Simulation summary

Q: What does PW91 give for hcp Cd (space group P63/mmc) (remark: doubtful)?
A: The ⟨v_F⟩ is 14.06 10⁵ m/s.

Q: What does r2SCAN meta-GGA give for L12 AuCu₃ (space group Pm-3m) (+1.6% (001) biaxial strain, out-of-plane dimension fixed) (remark: doubtful)?
A: The ⟨v_F⟩ is 8.785 10⁵ m/s.